Relaxed structures from a DFT study of an adlayer of Al(CH3) on Al/Cu-terminated η2-CuAl(001) (axes b < c < a)

They can include metastable forms and reference structures, such as a clean host or a free molecule. Learned potentials proposed many of the starting structures, and made any amorphous part.

A slab (Al61CCu55H3), relaxed in rev-vdW-DF2 with the first 80 atoms held:
120
Lattice="11.861 0 0 -5.7262 10.3872 0 0 0 30" pbc="T T F"
Al 3.222 1.439 6
Cu 5.719 1.651 6.026
Al -0.295 3.516 6
Cu 2.202 3.728 6.026
Al 8.048 5.594 6
Cu -1.315 5.806 6.026
Al 4.531 7.671 6
Cu 7.028 7.883 6.026
Al 1.013 9.749 6
Cu 3.511 9.961 6.026
Al 8.217 1.863 6.053
Al 4.699 3.94 6.053
Al 1.182 6.018 6.053
Al -2.335 8.095 6.053
Al 6.008 10.173 6.053
Cu 1.074 1.818 7.314
Cu 9.417 3.895 7.314
Cu 5.9 5.973 7.314
Cu 2.382 8.05 7.314
Cu -1.135 10.128 7.314
Cu 10.333 1.429 7.399
Cu 6.815 3.507 7.399
Cu 3.298 5.584 7.399
Cu -0.219 7.662 7.399
Cu -3.737 9.739 7.399
Al 5.745 1.694 8.638
Al 2.228 3.772 8.638
Al -1.29 5.849 8.638
Al 7.054 7.926 8.638
Al 3.536 10.004 8.638
Al 2.954 0.985 8.86
Al -0.563 3.063 8.86
Al 7.78 5.14 8.86
Al 4.263 7.217 8.86
Al 0.745 9.295 8.86
Al 0.163 0.276 9.083
Al 8.507 2.353 9.083
Al 4.989 4.431 9.083
Al 1.472 6.508 9.083
Al -2.046 8.586 9.083
Cu 7.436 0.541 10.321
Cu 3.919 2.618 10.321
Cu 0.401 4.696 10.321
Cu -3.116 6.773 10.321
Cu 5.227 8.851 10.321
Cu 4.834 0.152 10.406
Cu 1.317 2.229 10.406
Cu -2.201 4.307 10.406
Cu 6.143 6.384 10.406
Cu 2.625 8.462 10.406
Al 9.552 0.107 11.668
Cu 0.189 0.319 11.694
Al 2.686 0.531 11.72
Al 6.035 2.185 11.668
Cu 8.532 2.397 11.694
Al -0.832 2.608 11.72
Al 2.517 4.262 11.668
Cu 5.015 4.474 11.694
Al 7.512 4.686 11.72
Al -1 6.34 11.668
Cu 1.497 6.551 11.694
Al 3.995 6.763 11.72
Al -4.518 8.417 11.668
Cu -2.02 8.629 11.694
Al 0.477 8.841 11.72
Cu 7.404 0.486 12.982
Cu 3.886 2.564 12.982
Cu 0.369 4.641 12.982
Cu -3.148 6.718 12.982
Cu 5.195 8.796 12.982
Cu 4.802 0.097 13.067
Cu 1.284 2.175 13.067
Cu -2.233 4.252 13.067
Cu 6.111 6.33 13.067
Cu 2.593 8.407 13.067
Al 0.214 0.362 14.305
Al 8.557 2.44 14.305
Al 5.04 4.517 14.305
Al 1.523 6.595 14.305
Al -1.995 8.672 14.305
Al 5.785 1.763 14.527
Al 7.095 7.994 14.527
Al 3.577 10.073 14.536
Al 2.268 3.784 14.581
Al -1.298 5.891 14.581
Al 3.005 1.001 14.736
Al 7.77 5.192 14.736
Al -0.54 3.102 14.771
Al 4.287 7.278 14.751
Al 0.786 9.346 14.751
Cu 0.627 5.077 15.978
Cu 3.19 5.48 16.023
Cu -0.258 7.516 16.023
Cu 10.254 1.296 16.091
Cu 6.737 3.36 16.068
Cu -3.827 9.6 16.068
Cu 7.702 0.964 16.179
Cu 4.179 3.064 16.189
Cu -2.852 7.217 16.189
Cu 5.47 9.287 16.179
Al 0.604 1.029 17.117
Al 8.953 3.103 17.118
Al 5.387 5.137 17.113
Al -1.619 9.276 17.113
Cu 3.052 1.142 17.232
Cu 7.87 5.301 17.232
Al 5.523 1.289 17.297
Cu -0.448 3.258 17.309
Cu 4.315 7.346 17.256
Al 6.806 7.537 17.297
Cu 0.832 9.403 17.256
Al 3.253 9.524 17.273
Al 2.074 3.464 17.474
Al -1.485 5.566 17.474
Al 1.755 6.989 17.58
Al 0.629 5.082 19.044
C 0.4 4.693 20.977
H -0.146 3.749 21.122
H 1.379 4.607 21.471
H -0.165 5.499 21.468

A slab (Al61CCu55H3), relaxed in rev-vdW-DF2 with the first 80 atoms held:
120
Lattice="11.861 0 0 -5.7262 10.3872 0 0 0 30" pbc="T T F"
Al 3.222 1.439 6
Cu 5.719 1.651 6.026
Al -0.295 3.516 6
Cu 2.202 3.728 6.026
Al 8.048 5.594 6
Cu -1.315 5.806 6.026
Al 4.531 7.671 6
Cu 7.028 7.883 6.026
Al 1.013 9.749 6
Cu 3.511 9.961 6.026
Al 8.217 1.863 6.053
Al 4.699 3.94 6.053
Al 1.182 6.018 6.053
Al -2.335 8.095 6.053
Al 6.008 10.173 6.053
Cu 1.074 1.818 7.314
Cu 9.417 3.895 7.314
Cu 5.9 5.973 7.314
Cu 2.382 8.05 7.314
Cu -1.135 10.128 7.314
Cu 10.333 1.429 7.399
Cu 6.815 3.507 7.399
Cu 3.298 5.584 7.399
Cu -0.219 7.662 7.399
Cu -3.737 9.739 7.399
Al 5.745 1.694 8.638
Al 2.228 3.772 8.638
Al -1.29 5.849 8.638
Al 7.054 7.926 8.638
Al 3.536 10.004 8.638
Al 2.954 0.985 8.86
Al -0.563 3.063 8.86
Al 7.78 5.14 8.86
Al 4.263 7.217 8.86
Al 0.745 9.295 8.86
Al 0.163 0.276 9.083
Al 8.507 2.353 9.083
Al 4.989 4.431 9.083
Al 1.472 6.508 9.083
Al -2.046 8.586 9.083
Cu 7.436 0.541 10.321
Cu 3.919 2.618 10.321
Cu 0.401 4.696 10.321
Cu -3.116 6.773 10.321
Cu 5.227 8.851 10.321
Cu 4.834 0.152 10.406
Cu 1.317 2.229 10.406
Cu -2.201 4.307 10.406
Cu 6.143 6.384 10.406
Cu 2.625 8.462 10.406
Al 9.552 0.107 11.668
Cu 0.189 0.319 11.694
Al 2.686 0.531 11.72
Al 6.035 2.185 11.668
Cu 8.532 2.397 11.694
Al -0.832 2.608 11.72
Al 2.517 4.262 11.668
Cu 5.015 4.474 11.694
Al 7.512 4.686 11.72
Al -1 6.34 11.668
Cu 1.497 6.551 11.694
Al 3.995 6.763 11.72
Al -4.518 8.417 11.668
Cu -2.02 8.629 11.694
Al 0.477 8.841 11.72
Cu 7.404 0.486 12.982
Cu 3.886 2.564 12.982
Cu 0.369 4.641 12.982
Cu -3.148 6.718 12.982
Cu 5.195 8.796 12.982
Cu 4.802 0.097 13.067
Cu 1.284 2.175 13.067
Cu -2.233 4.252 13.067
Cu 6.111 6.33 13.067
Cu 2.593 8.407 13.067
Al 0.214 0.362 14.305
Al 8.557 2.44 14.305
Al 5.04 4.517 14.305
Al 1.523 6.595 14.305
Al -1.995 8.672 14.305
Al 5.784 1.763 14.527
Al 7.095 7.994 14.527
Al 3.577 10.072 14.536
Al 2.268 3.784 14.581
Al -1.298 5.891 14.581
Al 3.004 1.001 14.736
Al 7.77 5.192 14.736
Al -0.54 3.102 14.77
Al 4.288 7.278 14.751
Al 0.786 9.346 14.751
Cu 0.626 5.077 15.978
Cu 3.189 5.48 16.023
Cu -0.258 7.516 16.023
Cu 10.254 1.296 16.091
Cu 6.737 3.36 16.068
Cu -3.827 9.6 16.068
Cu 7.701 0.964 16.179
Cu 4.179 3.064 16.189
Cu -2.852 7.217 16.189
Cu 5.47 9.287 16.179
Al 0.604 1.029 17.117
Al 8.953 3.103 17.118
Al 5.387 5.137 17.113
Al -1.619 9.275 17.113
Cu 3.052 1.142 17.232
Cu 7.87 5.301 17.232
Al 5.523 1.289 17.297
Cu -0.448 3.258 17.308
Cu 4.315 7.346 17.256
Al 6.806 7.537 17.297
Cu 0.832 9.402 17.256
Al 3.253 9.524 17.273
Al 2.074 3.464 17.474
Al -1.485 5.566 17.473
Al 1.755 6.987 17.58
Al 0.63 5.08 19.046
C 0.384 4.685 20.976
H -0.153 3.735 21.112
H 1.358 4.609 21.483
H -0.197 5.484 21.461

A slab (Al61CCu55H3), relaxed in rev-vdW-DF2 with the first 80 atoms held:
120
Lattice="11.861 0 0 -5.7262 10.3872 0 0 0 30" pbc="T T F"
Al 3.222 1.439 6
Cu 5.719 1.651 6.026
Al -0.295 3.516 6
Cu 2.202 3.728 6.026
Al 8.048 5.594 6
Cu -1.315 5.806 6.026
Al 4.531 7.671 6
Cu 7.028 7.883 6.026
Al 1.013 9.749 6
Cu 3.511 9.961 6.026
Al 8.217 1.863 6.053
Al 4.699 3.94 6.053
Al 1.182 6.018 6.053
Al -2.335 8.095 6.053
Al 6.008 10.173 6.053
Cu 1.074 1.818 7.314
Cu 9.417 3.895 7.314
Cu 5.9 5.973 7.314
Cu 2.382 8.05 7.314
Cu -1.135 10.128 7.314
Cu 10.333 1.429 7.399
Cu 6.815 3.507 7.399
Cu 3.298 5.584 7.399
Cu -0.219 7.662 7.399
Cu -3.737 9.739 7.399
Al 5.745 1.694 8.638
Al 2.228 3.772 8.638
Al -1.29 5.849 8.638
Al 7.054 7.926 8.638
Al 3.536 10.004 8.638
Al 2.954 0.985 8.86
Al -0.563 3.063 8.86
Al 7.78 5.14 8.86
Al 4.263 7.217 8.86
Al 0.745 9.295 8.86
Al 0.163 0.276 9.083
Al 8.507 2.353 9.083
Al 4.989 4.431 9.083
Al 1.472 6.508 9.083
Al -2.046 8.586 9.083
Cu 7.436 0.541 10.321
Cu 3.919 2.618 10.321
Cu 0.401 4.696 10.321
Cu -3.116 6.773 10.321
Cu 5.227 8.851 10.321
Cu 4.834 0.152 10.406
Cu 1.317 2.229 10.406
Cu -2.201 4.307 10.406
Cu 6.143 6.384 10.406
Cu 2.625 8.462 10.406
Al 9.552 0.107 11.668
Cu 0.189 0.319 11.694
Al 2.686 0.531 11.72
Al 6.035 2.185 11.668
Cu 8.532 2.397 11.694
Al -0.832 2.608 11.72
Al 2.517 4.262 11.668
Cu 5.015 4.474 11.694
Al 7.512 4.686 11.72
Al -1 6.34 11.668
Cu 1.497 6.551 11.694
Al 3.995 6.763 11.72
Al -4.518 8.417 11.668
Cu -2.02 8.629 11.694
Al 0.477 8.841 11.72
Cu 7.404 0.486 12.982
Cu 3.886 2.564 12.982
Cu 0.369 4.641 12.982
Cu -3.148 6.718 12.982
Cu 5.195 8.796 12.982
Cu 4.802 0.097 13.067
Cu 1.284 2.175 13.067
Cu -2.233 4.252 13.067
Cu 6.111 6.33 13.067
Cu 2.593 8.407 13.067
Al 0.214 0.362 14.305
Al 8.557 2.44 14.305
Al 5.04 4.517 14.305
Al 1.523 6.595 14.305
Al -1.995 8.672 14.305
Al 5.798 1.759 14.518
Al 2.263 3.837 14.532
Al -1.236 5.913 14.523
Al 3.58 10.072 14.523
Al 7.036 7.935 14.624
Al -0.534 3.112 14.746
Al 7.831 5.147 14.731
Al 4.253 7.274 14.745
Al 3.003 1.044 14.778
Al 0.772 9.349 14.753
Cu -3.791 9.609 15.999
Cu 10.249 1.292 16.061
Cu 6.726 3.358 16.069
Cu 3.225 5.431 16.072
Cu -2.88 7.181 16.076
Cu -0.325 7.54 16.081
Cu 7.697 0.971 16.16
Cu 4.171 3.026 16.192
Cu 0.663 5.143 16.169
Cu 5.512 9.283 16.2
Al 0.568 1.008 17.13
Al 8.927 3.066 17.125
Al 5.437 5.17 17.124
Al 1.901 7.227 17.102
Cu -0.476 3.241 17.243
Cu 7.879 5.286 17.223
Cu 4.368 7.37 17.234
Cu 3.037 1.094 17.321
Al 5.502 1.248 17.282
Al 2.001 3.383 17.324
Al -1.521 5.499 17.313
Cu 0.845 9.44 17.258
Al 3.324 9.627 17.318
Al -1.627 9.143 17.48
Al 6.896 7.576 17.573
Al -3.8 9.562 18.828
C 1.257 0.002 20.514
H 0.167 0.148 20.486
H 1.738 0.974 20.695
H -4.237 9.718 21.356

A slab (Al61CCu55H3), relaxed in rev-vdW-DF2 with the first 80 atoms held:
120
Lattice="11.861 0 0 -5.7262 10.3872 0 0 0 30" pbc="T T F"
Al 3.222 1.439 6
Cu 5.719 1.651 6.026
Al -0.295 3.516 6
Cu 2.202 3.728 6.026
Al 8.048 5.594 6
Cu -1.315 5.806 6.026
Al 4.531 7.671 6
Cu 7.028 7.883 6.026
Al 1.013 9.749 6
Cu 3.511 9.961 6.026
Al 8.217 1.863 6.053
Al 4.699 3.94 6.053
Al 1.182 6.018 6.053
Al -2.335 8.095 6.053
Al 6.008 10.173 6.053
Cu 1.074 1.818 7.314
Cu 9.417 3.895 7.314
Cu 5.9 5.973 7.314
Cu 2.382 8.05 7.314
Cu -1.135 10.128 7.314
Cu 10.333 1.429 7.399
Cu 6.815 3.507 7.399
Cu 3.298 5.584 7.399
Cu -0.219 7.662 7.399
Cu -3.737 9.739 7.399
Al 5.745 1.694 8.638
Al 2.228 3.772 8.638
Al -1.29 5.849 8.638
Al 7.054 7.926 8.638
Al 3.536 10.004 8.638
Al 2.954 0.985 8.86
Al -0.563 3.063 8.86
Al 7.78 5.14 8.86
Al 4.263 7.217 8.86
Al 0.745 9.295 8.86
Al 0.163 0.276 9.083
Al 8.507 2.353 9.083
Al 4.989 4.431 9.083
Al 1.472 6.508 9.083
Al -2.046 8.586 9.083
Cu 7.436 0.541 10.321
Cu 3.919 2.618 10.321
Cu 0.401 4.696 10.321
Cu -3.116 6.773 10.321
Cu 5.227 8.851 10.321
Cu 4.834 0.152 10.406
Cu 1.317 2.229 10.406
Cu -2.201 4.307 10.406
Cu 6.143 6.384 10.406
Cu 2.625 8.462 10.406
Al 9.552 0.107 11.668
Cu 0.189 0.319 11.694
Al 2.686 0.531 11.72
Al 6.035 2.185 11.668
Cu 8.532 2.397 11.694
Al -0.832 2.608 11.72
Al 2.517 4.262 11.668
Cu 5.015 4.474 11.694
Al 7.512 4.686 11.72
Al -1 6.34 11.668
Cu 1.497 6.551 11.694
Al 3.995 6.763 11.72
Al -4.518 8.417 11.668
Cu -2.02 8.629 11.694
Al 0.477 8.841 11.72
Cu 7.404 0.486 12.982
Cu 3.886 2.564 12.982
Cu 0.369 4.641 12.982
Cu -3.148 6.718 12.982
Cu 5.195 8.796 12.982
Cu 4.802 0.097 13.067
Cu 1.284 2.175 13.067
Cu -2.233 4.252 13.067
Cu 6.111 6.33 13.067
Cu 2.593 8.407 13.067
Al 0.214 0.362 14.305
Al 8.557 2.44 14.305
Al 5.04 4.517 14.305
Al 1.523 6.595 14.305
Al -1.995 8.672 14.305
Al 5.783 1.766 14.523
Al -1.26 5.927 14.523
Al 7.094 7.989 14.532
Al 3.567 10.082 14.518
Al 2.244 3.76 14.623
Al 3.009 1.005 14.745
Al -0.582 3.11 14.731
Al 7.809 5.19 14.746
Al 4.29 7.289 14.779
Al 0.78 9.344 14.754
Cu 3.21 5.474 16
Cu 10.246 1.279 16.069
Cu 6.736 3.367 16.061
Cu 0.644 5.1 16.076
Cu -0.274 7.51 16.081
Cu -3.835 9.601 16.072
Cu 7.686 0.976 16.16
Cu 4.16 3.077 16.201
Cu -2.85 7.218 16.169
Cu 5.463 9.269 16.192
Al 0.593 1.025 17.123
Al 8.927 3.066 17.125
Al 5.436 5.141 17.125
Al -1.623 9.309 17.102
Cu 3.037 1.15 17.234
Cu -0.484 3.219 17.223
Cu 7.895 5.303 17.244
Al 5.518 1.326 17.318
Al -1.485 5.477 17.313
Cu 4.319 7.343 17.322
Al 6.824 7.541 17.325
Cu 0.824 9.453 17.259
Al 3.262 9.575 17.281
Al 1.757 7.144 17.484
Al 1.995 3.463 17.57
Al 3.175 5.44 18.825
H 4.892 4.341 20.449
C 4.242 5.228 20.496
H 4.867 6.113 20.683
H 3.551 5.098 21.343

A slab (Al61CCu55H3), relaxed in rev-vdW-DF2 with the first 80 atoms held:
120
Lattice="11.861 0 0 -5.7262 10.3872 0 0 0 30" pbc="T T F"
Al 3.222 1.439 6
Cu 5.719 1.651 6.026
Al -0.295 3.516 6
Cu 2.202 3.728 6.026
Al 8.048 5.594 6
Cu -1.315 5.806 6.026
Al 4.531 7.671 6
Cu 7.028 7.883 6.026
Al 1.013 9.749 6
Cu 3.511 9.961 6.026
Al 8.217 1.863 6.053
Al 4.699 3.94 6.053
Al 1.182 6.018 6.053
Al -2.335 8.095 6.053
Al 6.008 10.173 6.053
Cu 1.074 1.818 7.314
Cu 9.417 3.895 7.314
Cu 5.9 5.973 7.314
Cu 2.382 8.05 7.314
Cu -1.135 10.128 7.314
Cu 10.333 1.429 7.399
Cu 6.815 3.507 7.399
Cu 3.298 5.584 7.399
Cu -0.219 7.662 7.399
Cu -3.737 9.739 7.399
Al 5.745 1.694 8.638
Al 2.228 3.772 8.638
Al -1.29 5.849 8.638
Al 7.054 7.926 8.638
Al 3.536 10.004 8.638
Al 2.954 0.985 8.86
Al -0.563 3.063 8.86
Al 7.78 5.14 8.86
Al 4.263 7.217 8.86
Al 0.745 9.295 8.86
Al 0.163 0.276 9.083
Al 8.507 2.353 9.083
Al 4.989 4.431 9.083
Al 1.472 6.508 9.083
Al -2.046 8.586 9.083
Cu 7.436 0.541 10.321
Cu 3.919 2.618 10.321
Cu 0.401 4.696 10.321
Cu -3.116 6.773 10.321
Cu 5.227 8.851 10.321
Cu 4.834 0.152 10.406
Cu 1.317 2.229 10.406
Cu -2.201 4.307 10.406
Cu 6.143 6.384 10.406
Cu 2.625 8.462 10.406
Al 9.552 0.107 11.668
Cu 0.189 0.319 11.694
Al 2.686 0.531 11.72
Al 6.035 2.185 11.668
Cu 8.532 2.397 11.694
Al -0.832 2.608 11.72
Al 2.517 4.262 11.668
Cu 5.015 4.474 11.694
Al 7.512 4.686 11.72
Al -1 6.34 11.668
Cu 1.497 6.551 11.694
Al 3.995 6.763 11.72
Al -4.518 8.417 11.668
Cu -2.02 8.629 11.694
Al 0.477 8.841 11.72
Cu 7.404 0.486 12.982
Cu 3.886 2.564 12.982
Cu 0.369 4.641 12.982
Cu -3.148 6.718 12.982
Cu 5.195 8.796 12.982
Cu 4.802 0.097 13.067
Cu 1.284 2.175 13.067
Cu -2.233 4.252 13.067
Cu 6.111 6.33 13.067
Cu 2.593 8.407 13.067
Al 0.214 0.362 14.305
Al 8.557 2.44 14.305
Al 5.04 4.517 14.305
Al 1.523 6.595 14.305
Al -1.995 8.672 14.305
Al 5.775 1.772 14.523
Al 2.268 3.834 14.532
Al -1.259 5.927 14.518
Al 7.092 7.998 14.523
Al 3.553 9.992 14.623
Al 2.983 1.035 14.746
Al 4.317 7.237 14.745
Al 0.727 9.343 14.731
Al -0.536 3.134 14.779
Al 7.815 5.189 14.754
Cu 10.245 1.319 16
Cu 7.679 0.945 16.076
Cu 6.76 3.355 16.081
Cu 3.2 5.446 16.072
Cu -0.306 7.511 16.069
Cu -3.816 9.599 16.061
Cu 4.184 3.063 16.169
Cu 0.637 5.114 16.192
Cu -2.866 7.209 16.16
Cu 5.469 9.31 16.202
Al 0.61 0.986 17.125
Al 5.412 5.154 17.102
Al 1.902 7.257 17.124
Al -1.625 9.298 17.125
Cu 3.069 1.149 17.243
Cu 4.346 7.383 17.234
Cu 0.825 9.452 17.223
Al 5.55 1.323 17.313
Cu -0.507 3.188 17.322
Al 1.998 3.386 17.325
Cu 7.859 5.298 17.259
Al -1.564 5.421 17.282
Al 6.826 7.559 17.319
Al 8.792 2.989 17.483
Al 3.304 9.695 17.57
Al 10.209 1.286 18.826
H 0.075 0.196 20.445
C -0.585 1.076 20.497
H 0.03 1.966 20.689
H 10.586 0.932 21.343

A slab (Al65C5Cu55H15), relaxed in rev-vdW-DF2 with the first 80 atoms held:
140
Lattice="11.861 0 0 -5.7262 10.3872 0 0 0 30" pbc="T T F"
Al 3.222 1.439 6
Cu 5.719 1.651 6.026
Al -0.295 3.516 6
Cu 2.202 3.728 6.026
Al 8.048 5.594 6
Cu -1.315 5.806 6.026
Al 4.531 7.671 6
Cu 7.028 7.883 6.026
Al 1.013 9.749 6
Cu 3.511 9.961 6.026
Al 8.217 1.863 6.053
Al 4.699 3.94 6.053
Al 1.182 6.018 6.053
Al -2.335 8.095 6.053
Al 6.008 10.173 6.053
Cu 1.074 1.818 7.314
Cu 9.417 3.895 7.314
Cu 5.9 5.973 7.314
Cu 2.382 8.05 7.314
Cu -1.135 10.128 7.314
Cu 10.333 1.429 7.399
Cu 6.815 3.507 7.399
Cu 3.298 5.584 7.399
Cu -0.219 7.662 7.399
Cu -3.737 9.739 7.399
Al 5.745 1.694 8.638
Al 2.228 3.772 8.638
Al -1.29 5.849 8.638
Al 7.054 7.926 8.638
Al 3.536 10.004 8.638
Al 2.954 0.985 8.86
Al -0.563 3.063 8.86
Al 7.78 5.14 8.86
Al 4.263 7.217 8.86
Al 0.745 9.295 8.86
Al 0.163 0.276 9.083
Al 8.507 2.353 9.083
Al 4.989 4.431 9.083
Al 1.472 6.508 9.083
Al -2.046 8.586 9.083
Cu 7.436 0.541 10.321
Cu 3.919 2.618 10.321
Cu 0.401 4.696 10.321
Cu -3.116 6.773 10.321
Cu 5.227 8.851 10.321
Cu 4.834 0.152 10.406
Cu 1.317 2.229 10.406
Cu -2.201 4.307 10.406
Cu 6.143 6.384 10.406
Cu 2.625 8.462 10.406
Al 9.552 0.107 11.668
Cu 0.189 0.319 11.694
Al 2.686 0.531 11.72
Al 6.035 2.185 11.668
Cu 8.532 2.397 11.694
Al -0.832 2.608 11.72
Al 2.517 4.262 11.668
Cu 5.015 4.474 11.694
Al 7.512 4.686 11.72
Al -1 6.34 11.668
Cu 1.497 6.551 11.694
Al 3.995 6.763 11.72
Al -4.518 8.417 11.668
Cu -2.02 8.629 11.694
Al 0.477 8.841 11.72
Cu 7.404 0.486 12.982
Cu 3.886 2.564 12.982
Cu 0.369 4.641 12.982
Cu -3.148 6.718 12.982
Cu 5.195 8.796 12.982
Cu 4.802 0.097 13.067
Cu 1.284 2.175 13.067
Cu -2.233 4.252 13.067
Cu 6.111 6.33 13.067
Cu 2.593 8.407 13.067
Al 0.214 0.362 14.305
Al 8.557 2.44 14.305
Al 5.04 4.517 14.305
Al 1.523 6.595 14.305
Al -1.995 8.672 14.305
Al 5.79 1.784 14.518
Al 2.285 3.854 14.518
Al -1.249 5.861 14.56
Al 7.057 7.932 14.558
Al 3.527 10.046 14.56
Al 7.797 5.157 14.743
Al 4.269 7.24 14.743
Al 3.001 1.064 14.775
Al -0.491 3.085 14.761
Al 0.73 9.369 14.761
Cu -3.814 9.608 15.949
Cu 10.228 1.283 16.024
Cu -2.876 7.168 15.996
Cu -0.297 7.499 16.024
Cu 5.457 9.252 15.995
Cu 6.702 3.382 16.093
Cu 3.244 5.425 16.093
Cu 7.648 0.972 16.224
Cu 4.153 3.016 16.216
Cu 0.676 5.089 16.224
Al 8.915 3.164 17.063
Al 1.984 7.256 17.063
Al 5.442 5.198 17.167
Al 5.453 1.235 17.326
Cu -0.49 3.131 17.307
Al 1.967 3.294 17.326
Cu 7.891 5.377 17.298
Cu 4.417 7.429 17.298
Cu 0.77 9.393 17.307
Al 0.524 0.844 17.383
Cu 2.992 1.048 17.351
Al 6.898 7.664 17.449
Al -1.723 9.176 17.383
Al -1.449 5.442 17.459
Al 3.256 9.667 17.458
Al 10.178 1.342 18.782
Al -0.22 7.485 18.783
Al -2.9 7.001 19.061
Al 5.322 9.149 19.062
Al -3.735 9.742 19.078
H 8.544 2.615 20.354
H 1.686 6.682 20.358
C 9.496 2.08 20.498
C 0.752 7.246 20.501
H 10.228 2.791 20.911
H 1.01 8.232 20.919
C -3.181 6.501 20.965
C 5.02 8.662 20.965
C -3.442 10.239 20.977
H -2.79 5.486 21.134
H 3.941 8.514 21.134
H 1.828 0.834 21.176
H 9.332 1.27 21.225
H 7.609 6.503 21.218
H 0.125 6.704 21.224
H 5.539 7.726 21.219
H -2.361 10.312 21.177
H -2.663 7.192 21.647
H 5.374 9.45 21.648
H -3.877 9.502 21.667

A slab (Al65C5Cu55H15), relaxed in rev-vdW-DF2 with the first 80 atoms held:
140
Lattice="11.861 0 0 -5.7262 10.3872 0 0 0 30" pbc="T T F"
Al 3.222 1.439 6
Cu 5.719 1.651 6.026
Al -0.295 3.516 6
Cu 2.202 3.728 6.026
Al 8.048 5.594 6
Cu -1.315 5.806 6.026
Al 4.531 7.671 6
Cu 7.028 7.883 6.026
Al 1.013 9.749 6
Cu 3.511 9.961 6.026
Al 8.217 1.863 6.053
Al 4.699 3.94 6.053
Al 1.182 6.018 6.053
Al -2.335 8.095 6.053
Al 6.008 10.173 6.053
Cu 1.074 1.818 7.314
Cu 9.417 3.895 7.314
Cu 5.9 5.973 7.314
Cu 2.382 8.05 7.314
Cu -1.135 10.128 7.314
Cu 10.333 1.429 7.399
Cu 6.815 3.507 7.399
Cu 3.298 5.584 7.399
Cu -0.219 7.662 7.399
Cu -3.737 9.739 7.399
Al 5.745 1.694 8.638
Al 2.228 3.772 8.638
Al -1.29 5.849 8.638
Al 7.054 7.926 8.638
Al 3.536 10.004 8.638
Al 2.954 0.985 8.86
Al -0.563 3.063 8.86
Al 7.78 5.14 8.86
Al 4.263 7.217 8.86
Al 0.745 9.295 8.86
Al 0.163 0.276 9.083
Al 8.507 2.353 9.083
Al 4.989 4.431 9.083
Al 1.472 6.508 9.083
Al -2.046 8.586 9.083
Cu 7.436 0.541 10.321
Cu 3.919 2.618 10.321
Cu 0.401 4.696 10.321
Cu -3.116 6.773 10.321
Cu 5.227 8.851 10.321
Cu 4.834 0.152 10.406
Cu 1.317 2.229 10.406
Cu -2.201 4.307 10.406
Cu 6.143 6.384 10.406
Cu 2.625 8.462 10.406
Al 9.552 0.107 11.668
Cu 0.189 0.319 11.694
Al 2.686 0.531 11.72
Al 6.035 2.185 11.668
Cu 8.532 2.397 11.694
Al -0.832 2.608 11.72
Al 2.517 4.262 11.668
Cu 5.015 4.474 11.694
Al 7.512 4.686 11.72
Al -1 6.34 11.668
Cu 1.497 6.551 11.694
Al 3.995 6.763 11.72
Al -4.518 8.417 11.668
Cu -2.02 8.629 11.694
Al 0.477 8.841 11.72
Cu 7.404 0.486 12.982
Cu 3.886 2.564 12.982
Cu 0.369 4.641 12.982
Cu -3.148 6.718 12.982
Cu 5.195 8.796 12.982
Cu 4.802 0.097 13.067
Cu 1.284 2.175 13.067
Cu -2.233 4.252 13.067
Cu 6.111 6.33 13.067
Cu 2.593 8.407 13.067
Al 0.214 0.362 14.305
Al 8.557 2.44 14.305
Al 5.04 4.517 14.305
Al 1.523 6.595 14.305
Al -1.995 8.672 14.305
Al 5.79 1.784 14.518
Al 2.285 3.854 14.518
Al -1.249 5.861 14.561
Al 7.057 7.932 14.558
Al 3.527 10.046 14.56
Al 7.797 5.157 14.743
Al 4.269 7.24 14.742
Al 3.001 1.064 14.775
Al -0.491 3.085 14.761
Al 0.73 9.369 14.761
Cu -3.814 9.608 15.949
Cu 10.228 1.283 16.024
Cu -2.875 7.168 15.996
Cu -0.297 7.499 16.024
Cu 5.457 9.252 15.996
Cu 6.702 3.382 16.093
Cu 3.244 5.424 16.093
Cu 7.648 0.971 16.224
Cu 4.154 3.016 16.216
Cu 0.676 5.09 16.225
Al 8.915 3.164 17.062
Al 1.984 7.257 17.062
Al 5.442 5.198 17.168
Al 5.453 1.235 17.326
Cu -0.489 3.131 17.307
Al 1.967 3.294 17.326
Cu 7.891 5.377 17.297
Cu 4.417 7.429 17.297
Cu 0.77 9.393 17.307
Al 0.524 0.844 17.383
Cu 2.991 1.048 17.351
Al 6.899 7.664 17.449
Al -1.723 9.176 17.384
Al -1.45 5.442 17.459
Al 3.257 9.667 17.458
Al 10.178 1.341 18.782
Al -0.22 7.483 18.784
Al -2.899 7.001 19.063
Al 5.322 9.148 19.062
Al -3.735 9.743 19.08
H 8.552 2.631 20.35
H 1.683 6.654 20.35
C 9.495 2.081 20.497
C 0.762 7.241 20.495
H 10.234 2.78 20.917
H 1.044 8.224 20.901
C -3.187 6.499 20.965
C 5.017 8.656 20.964
C -3.444 10.242 20.979
H -2.806 5.479 21.131
H 3.937 8.519 21.133
H 1.817 0.832 21.179
H 9.316 1.271 21.22
H 7.603 6.511 21.218
H 0.13 6.718 21.229
H 5.526 7.713 21.212
H -2.364 10.325 21.176
H -2.662 7.183 21.65
H 5.38 9.437 21.65
H -3.871 9.501 21.669
